## K2PtTeS [Imm2]
r2SCAN+rVV10 results
energy of formation: -1.0 eV per atom